| formula | symmetry | case | method | remark | result |
|---|---|---|---|---|---|
| Sc3Fe | Immm | - | r2SCAN with spin–orbit coupling | - | Fe orbital magnetic moment (spin quantization axis along a) 0.047 Bohr magnetons; μ_orb of Fe (spins ∥ [0 1 −0.28]) 0.041 Bohr magnetons |
| CuAlSeS | No. 24 | - | r2SCAN meta-GGA | signs depend on the cell's orientation | r41 0.40 pm/V; r52 0.39 pm/V; r63 0.33 pm/V |
| Ti3Ir2Au | No. 123 | 197Au Mössbauer spectrum | r2SCAN meta-GGA | - | quadrupole splitting ΔE_Q of Au -0.38 mm/s; EFG tensor eigenvalue V_zz for Au -3.63 ×10²¹ V/m²; (V_xx − V_yy)/V_zz at the Au site 0.00 |
| Ir2MoIn | P4/mmm | - | r2SCAN meta-GGA | - | EFG tensor eigenvalue V_zz for Ir 12.5 ×10²¹ V/m²; (V_xx − V_yy)/V_zz at the Ir site 0.00; absolute value of the nuclear quadrupole coupling constant of iridium 247 MHz; Ir NQR frequency ν_NQR (highest line) 124 MHz |
| Sr5BiP2 | No. 140 | - | r2SCAN+rVV10 | - | formation energy from the elements -1.22 eV atom⁻¹ |
| Al2CO | No. 122 | - | r2SCAN meta-GGA | - | largest linear electro-optic coefficient 0.64 pm/V; maximum electro-optic figure of merit n³r 7.38 pm/V; maximum n³r/ε with ε along the applied field 0.68 pm/V |
| CrMnRuGe | I-4m2 | - | r2SCAN meta-GGA | - | Cr-3d N(E_F) per eV per Cr atom 0.52; Mn-3d N(E_F) per eV per Mn atom 0.24; Ru-4d N(E_F) per eV per Ru atom 0.47; Ge-4s N(E_F) per eV per Ge atom 0.021; Ge-4p N(E_F) per eV per Ge atom 0.15 |
| ScTe3 | No. 63 | - | r2SCAN+rVV10 | - | luminous transmittance of a 10 nm thick film 32 % |